Simulation summary

| Formula | System | Method | Remark | Result |
|---|---|---|---|---|
| amorphous Al$_{2}$O$_{3}$ surface bearing 7.2 OH groups per nm² | reaction O-H* + SiMe2(NMe2)2 → O-SiMe2(NMe2)* + HNMe2 (SiMe2(NMe2)2 = bis(dimethylamino)dimethylsilane), 1.11 nm² cell, gas at 10 Pa | transition-state theory on ωB97M-V//r2SCAN+rVV10 | r2SCAN+rVV10 missed its lab check on sticking probabilities; one patch of a glass that a learned potential made; the slab has a lower form | log10 of the reverse rate constant in s⁻¹ at 250 °C 0.8 |
| bare ruthenium(10-10) | reaction C5H14NSi* → CH2* + C4H12NSi* at a full inhibitor layer of (dimethylamino)trimethylsilane (bound by SiMe3(NMe2) → SiC5H14N* + ½ H2; 2.2 per nm²), 0.92 nm² cell | transition-state theory on r2SCAN+rVV10 | this method missed its lab check on layers' densities and losses; faster ways of decomposing weren't searched; r2SCAN+rVV10's magnetism here may be an artefact; the product can fall back, so it assumes a further step that takes 1 s; the products may lie far above their lowest places; with estimated vibrations | lg(r$_{net}$ / s⁻¹) per site, competing pathways excluded, T = 150 °C 3.0; lg(r$_{net}$ / s⁻¹) per site, competing pathways excluded, T = 250 °C 2.3; lg(r$_{net}$ / s⁻¹) per site, competing pathways excluded, T = 350 °C 1.7; lg(r$_{net}$ / s⁻¹) per site, competing pathways excluded, T = 450 °C 1.3 |
| bare tungsten(110) | reaction Hf(NMe2)4 → C8H23HfN4* + H* (by C-H scission; Hf(NMe2)4 = tetrakis(dimethylamido)hafnium) at a full inhibitor layer of phenol (bound by phenol → C6H5O* + ½ H2; 2.7 per nm²), less one molecule per cell,, 1.48 nm² cell, gas at 10 Pa | transition-state theory on r2SCAN+rVV10 | not checked against measurements; an unconfirmed saddle; its electronic state is in doubt; with estimated vibrations | Arrhenius activation energy of the surface reaction starting from the adsorbed state at 250 °C 0.45 eV; log10 of the pre-exponential factor for the reaction from the adsorbed state in s⁻¹ at 250 °C 8.5; common logarithm of the forward reaction rate coefficient (per second, from the adsorbed state) at 250 °C 4.2 |
| native oxide of molybdenum, modeled as amorphous MoO$_{3}$ with 4.1 OH per nm² | reaction [C4H10O3P]* + Ru(tmm)(CO)3 → [C4H10O3P]Ru(tmm)(CO)2* + CO (Ru(tmm)(CO)3 = tricarbonyl(trimethylenemethane)ruthenium) at a full inhibitor layer of butylphosphonic acid (bound by BuPO3H2 + OH* → PC4H10O3* + H2O; 3.4 per nm²), 1.46 nm² cell, gas at 10 Pa | transition-state theory on HSE06-D3(BJ)//r2SCAN+rVV10 | not checked against measurements; an unconfirmed saddle; one patch of a glass that a learned potential made; with estimated vibrations | lg(r$_{net}$ / s⁻¹) per site, competing pathways excluded, T = 150 °C -16.6; lg(r$_{net}$ / s⁻¹) per site, competing pathways excluded, T = 250 °C -13.3; lg(r$_{net}$ / s⁻¹) per site, competing pathways excluded, T = 350 °C -11.1 |
| amorphous HfO$_{2}$ surface bearing 6.7 OH groups per nm² | reaction HfCl4 → HfCl3* + Cl* at a full inhibitor layer of dichlorodimethylsilane (bound by SiMe2Cl2 + H* → SiC2H6Cl* + HCl; 3.3 per nm²), less one molecule per cell,, 1.19 nm² cell | optB88-vdW//r2SCAN+rVV10 | not checked against measurements; an unconfirmed saddle; one patch of a glass that a learned potential made | E$_{TS}$ relative to the separated reactants 0.08 eV; activation energy E$_{a}$ referenced to the adsorbed state 1.18 eV; ΔE$_{TS}$ = E$_{TS}$(with inhibitor) − E$_{TS}$(without inhibitor), best site on each surface 2.08 eV |
| bare copper(111) | reaction Ru(dmpd)2 → Ru(dmpd)* + dmpd* (Ru(dmpd)2 = bis(2,4-dimethylpentadienyl)ruthenium), 1.48 nm² cell | rev-vdW-DF2//r2SCAN+rVV10 | r2SCAN+rVV10 missed its lab check on barriers; from a constrained structure, not a true saddle | activation energy E$_{a}$ referenced to the adsorbed state 1.74 eV; E$_{TS}$ relative to the separated reactants 0.90 eV |
| hydroxylated monoclinic ZrO$_{2}$(-111) facet bearing 4.5 bridging OH groups per square nanometer | reaction Ru(C6H6)(chd) → Ru(C6H6)* + chd (Ru(C6H6)(chd) = (benzene)(1,3-cyclohexadiene)ruthenium), 1.33 nm² cell | rev-vdW-DF2//r2SCAN+rVV10 | not checked against measurements | energy change of reaction from isolated reactants to adsorbed products 0.74 eV; E(separated products) − E(separated reactants) 1.26 eV; reaction energy between isolated reactants and isolated products, surface annealed 1.10 eV; product desorption energy 0.53 eV |
| TiN(111) fully covered by NH groups sitting where the next N atoms would be | reaction N-H* + MoOCl4 → N-MoCl4(OH)*, 0.93 nm² cell, gas at 10 Pa | transition-state theory on optB88-vdW//r2SCAN+rVV10 | r2SCAN+rVV10 missed its lab check on sticking probabilities; crowded by its periodic images; the adsorbed molecule is an ion | common logarithm of the forward reaction rate coefficient (per second, from the adsorbed state) at 250 °C -0.5 |
| bare iridium(111) | MoCl5 adsorbed on a full inhibitor layer of (dimethylamino)trimethylsilane (bound by SiMe3(NMe2) → SiC5H14N* + ½ H2; 1.9 per nm²), 1.59 nm² cell | optB88-vdW//r2SCAN+rVV10 | not checked against measurements; it binds more strongly between the inhibitors; the adsorbed precursor is ionized, so this holds only at about one per cell | adsorption energy of the intact molecule, negative when bound -1.61 eV |
| amorphous SiO$_{2}$ surface bearing 4.1 OH groups per nm² | reaction [C6H5O]* + MoCl5 → Cl* + [C6H5O]MoCl4 at a full inhibitor layer of phenol (bound by phenol + OH* → C6H5O* + H2O; 4.1 per nm²), 1.45 nm² cell, gas at 10 Pa | transition-state theory on optB88-vdW//r2SCAN+rVV10 | not checked against measurements; one patch of a glass that a learned potential made; the slab has a lower form; with estimated vibrations | lg(r$_{net}$ / s⁻¹) per site, competing pathways excluded, T = 250 °C -19.4; lg(r$_{net}$ / s⁻¹) per site, competing pathways excluded, T = 400 °C -15.2; lg(r$_{net}$ / s⁻¹) per site, competing pathways excluded, T = 550 °C -12.5 |
| bare Ta(110) | reaction HfCl4 → HfCl3* + Cl* at a full inhibitor layer of aniline (bound by aniline → C6H6N* + ½ H2; 2.4 per nm²), 1.23 nm² cell, gas at 10 Pa | transition-state theory on rev-vdW-DF2//r2SCAN+rVV10 | not checked against measurements; an unconfirmed saddle; the product can fall back, so it assumes a further step that takes 1 s; with estimated vibrations | lg(r$_{net}$ / s⁻¹) per site, competing pathways excluded, T = 150 °C -6.7; lg(r$_{net}$ / s⁻¹) per site, competing pathways excluded, T = 250 °C -8.0; lg(r$_{net}$ / s⁻¹) per site, competing pathways excluded, T = 350 °C -8.8 |
| bare molybdenum(110) | reaction MoO2Cl2 → MoO2Cl* + Cl* at a full inhibitor layer of CF3C2H4SH (bound by CF3C2H4SH → C3H4SF3* + ½ H2; 5.9 per nm²), 1.54 nm² cell, gas at 10 Pa | transition-state theory on rev-vdW-DF2//r2SCAN+rVV10 | not checked against measurements; from a constrained structure, not a true saddle; its electronic state is in doubt; the inhibitors move aside, over an unknown barrier; the rate leaves out the wait in a deeper state, so may be far too fast; the top may be a constrained point on the way into the layer; with estimated vibrations | lg(r$_{net}$ / s⁻¹) per site, competing pathways excluded, T = 250 °C -32.7; lg(r$_{net}$ / s⁻¹) per site, competing pathways excluded, T = 400 °C -25.5; lg(r$_{net}$ / s⁻¹) per site, competing pathways excluded, T = 550 °C -20.9 |
| bare cobalt(0001) | reaction Mo(PhEt)2 → C16H19Mo* + H* (by C-H scission; Mo(PhEt)2 = bis(ethylbenzene)molybdenum), 1.47 nm² cell | r2SCAN+rVV10 | - | q$_{B}$(reacting Co, TS) from Bader charge analysis 0.13 e; q$_{B}$(reacting C, TS) from Bader charge analysis -0.35 e; q$_{B}$(reacting H, TS) from Bader charge analysis -0.18 e |
| wurtzite CoO(0001) with 5.7 bridging OH per nm² (a model of cobalt's native oxide), carrying the product of O-H* + RuCpEt(CO)2 → O-RuEt(CO)2* + CpH | reaction RuEt(CO)2* + H2 → RuH(CO)2* + C2H6, 1.40 nm² cell | r2SCAN+rVV10 | - | newly formed Ru-H bond length in the product 1.58 Å |
| amorphous WO$_{3}$ surface bearing 4.1 OH groups per square nanometer, a model of the native oxide on W metal | bis(ethylbenzene)molybdenum adsorbed, 1.46 nm² cell | r2SCAN+rVV10 | an electron probably moves on adsorption; one patch of a glass that a learned potential made; the adsorbed molecule is an ion | μ$_{cell}$(after adsorption) − μ$_{cell}$(before adsorption), positive for the positive end outward 1.89 e Å; ZPE correction to E$_{ads}$ 0.08 eV; entropy of adsorption in the harmonic approximation at 250 °C and 1 bar -199 J/(mol K) |
| pristine Mo(110) compared to a-SiO$_{2}$ with a surface OH density of 4.1 per nm² | initial uptake of (2,4-dimethylpentadienyl)(ethylcyclopentadienyl)ruthenium with no inhibitor, precursor at 10 Pa | transition-state theory on rev-vdW-DF2//r2SCAN+rVV10 (no better than guessing on published processes) | this method missed its lab check on sticking probabilities; first steps on ideal surfaces, not a film's selectivity; one patch of a glass that a learned potential made; the limits are for a further step that takes 1 s or no time; the slab has a lower form; this approach missed its lab check on selectivity; uptake on Mo(110) may be too high; uptake on SiO2 is rough | lower bound on log10(r$_{uptake}$ on Mo(110) / r$_{uptake}$ on SiO$_{2}$) at 150 °C 0.1; upper end of the range of log10(rate on Mo(110) / rate on SiO$_{2}$) for uptake at 150 °C 9.6 |
| pristine NiSi(010) in the Pnma setting, where b is the smallest lattice parameter | reaction HfCp(NMe2)3 → Hf(NMe2)3* + C5H5* (with further changes of bonds; HfCp(NMe2)3 = (cyclopentadienyl)tris(dimethylamido)hafnium), 1.13 nm² cell, gas at 10 Pa | transition-state theory on optB88-vdW//r2SCAN+rVV10 | r2SCAN+rVV10 missed its lab check on sticking probabilities; a lower path may exist; crowded by its periodic images; other bonds change too; the product can fall back, so it assumes a further step that takes 1 s; the slab has a lower form; with estimated vibrations | lg(r$_{net}$ / s⁻¹) per site, competing pathways excluded, T = 150 °C -5.7; lg(r$_{net}$ / s⁻¹) per site, competing pathways excluded, T = 250 °C -3.6; lg(r$_{net}$ / s⁻¹) per site, competing pathways excluded, T = 350 °C -5.2; lg(r$_{net}$ / s⁻¹) per site, competing pathways excluded, T = 450 °C -7.3 |
| bare Pt(111) | reaction MoO2Cl2 → MoO2Cl* + Cl* at a full inhibitor layer of pyridine (bound by pyridine → C5H4N* + ½ H2; 4.2 per nm²), less one molecule per cell,, 1.67 nm² cell, gas at 10 Pa | transition-state theory on rev-vdW-DF2//r2SCAN+rVV10 | not checked against measurements; the product can fall back, so it assumes a further step that takes 1 s; with estimated vibrations | lg(r$_{net}$ / s⁻¹) per site, competing pathways excluded, T = 250 °C -1.7; lg(r$_{net}$ / s⁻¹) per site, competing pathways excluded, T = 400 °C -4.3; lg(r$_{net}$ / s⁻¹) per site, competing pathways excluded, T = 550 °C -5.8 |
| amorphous InGaZnO$_{4}$ surface bearing 6.9 OH groups per nm² | reaction O-H* + HfCp(NMe2)3 → O-Hf(NMe2)3* + CpH (HfCp(NMe2)3 = (cyclopentadienyl)tris(dimethylamido)hafnium), 1.16 nm² cell | HSE06-D3(BJ)//r2SCAN+rVV10 | not checked against measurements; one patch of a glass that a learned potential made; the slab has a lower form | energy change of reaction from isolated reactants to adsorbed products -2.15 eV; E(separated products) − E(separated reactants) -1.91 eV; reaction energy between isolated reactants and isolated products, surface annealed -2.24 eV; product desorption energy 0.24 eV |
| GaN(0001) with three OH and one H$_{2}$O per four surface Ga atoms | reaction O-H* + Hf(NMe2)4 → O-Hf(NMe2)3* + HNMe2 (with further changes of bonds; Hf(NMe2)4 = tetrakis(dimethylamido)hafnium), 1.05 nm² cell, gas at 10 Pa | transition-state theory on r2SCAN+rVV10 | this method missed its lab check on sticking probabilities; a lower path may exist; a lower, reacted state exists; other bonds change too; the polar slab has an unscreened field; the slab has a lower form | lg(r$_{net}$ / s⁻¹) per site, competing pathways excluded, T = 150 °C 3.3; lg(r$_{net}$ / s⁻¹) per site, competing pathways excluded, T = 250 °C 1.5; lg(r$_{net}$ / s⁻¹) per site, competing pathways excluded, T = 350 °C 0.3; lg(r$_{net}$ / s⁻¹) per site, competing pathways excluded, T = 450 °C -0.6 |
| β-Si3N4(0001) with 6.0 OH and 6.0 NH per nm² | reaction O-H* + Mo(PhEt)2 → O-Mo(PhEt)(PhEt·H)* (Mo(PhEt)2 = bis(ethylbenzene)molybdenum), 1.50 nm² cell | r2SCAN+rVV10 | the slab has a lower form | q$_{B}$(reacting O, TS) from Bader charge analysis -1.58 e; q$_{B}$(reacting H, TS) from Bader charge analysis 0.09 e; q$_{B}$(reacting Mo, TS) from Bader charge analysis 1.24 e; q$_{B}$(reacting C, TS) from Bader charge analysis -0.02 e |
| Ru(0001) surface covered by disordered RuO$_{2}$ with 3.8 OH/nm² (Ru native-oxide model) | reaction O-H* + Hf(NMe2)4 → O-Hf(NMe2)3* + HNMe2 (Hf(NMe2)4 = tetrakis(dimethylamido)hafnium) at a full inhibitor layer of pyridine (bound by pyridine → pyridine*; 1.9 per nm²), 1.57 nm² cell, gas at 10 Pa | transition-state theory on optB88-vdW//r2SCAN+rVV10 | not checked against measurements; its electronic state is in doubt; one patch of a glass that a learned potential made; the reference layer relaxed to a lower form; with estimated vibrations | lg(r$_{net}$ / s⁻¹) per site, competing pathways excluded, T = 150 °C 4.1; lg(r$_{net}$ / s⁻¹) per site, competing pathways excluded, T = 250 °C 4.1; lg(r$_{net}$ / s⁻¹) per site, competing pathways excluded, T = 350 °C 4.0 |
| pristine Cu(100) compared to a-SiO$_{2}$ with a surface OH density of 4.1 per nm² | initial uptake of tricarbonyl(trimethylenemethane)ruthenium with no inhibitor, precursor at 10 Pa | transition-state theory on rev-vdW-DF2//r2SCAN+rVV10 (no better than guessing on published processes) | this method missed its lab check on sticking probabilities; first steps on ideal surfaces, not a film's selectivity; one patch of a glass that a learned potential made; the reference surface relaxed to a lower form; the slab has a lower form; this approach missed its lab check on selectivity; uptake on Cu(100) may be too high | log10 of the Cu(100)/SiO$_{2}$ uptake rate ratio at 150 °C 8.5 |
| bare cubic TaN(100), distorted | reaction Ta(NMe2)5 → Ta(NMe2)4* + NMe2* (Ta(NMe2)5 = pentakis(dimethylamido)tantalum) at a full inhibitor layer of bis(dimethylamino)dimethylsilane (bound by SiMe2(NMe2)2 → SiC4H12N* + C2H6N*; 1.3 per nm²), 1.54 nm² cell, gas at 10 Pa | transition-state theory on rev-vdW-DF2//r2SCAN+rVV10 | not checked against measurements; from a constrained structure, not a true saddle; its electronic state is in doubt; the ideal slab's distortion is peculiar to this cell; with estimated vibrations | Arrhenius activation energy of the surface reaction starting from the adsorbed state at 250 °C 1.49 eV; common logarithm of the forward reaction rate coefficient (per second, from the adsorbed state) at 250 °C -4.1; lg(r$_{f}$ / s⁻¹) per site, reverse reaction excluded, T = 250 °C -13.5 |